Computed values

hexagonal CrH in P63/mmc | r2SCAN0 | atomic volume 9 Å^3/atom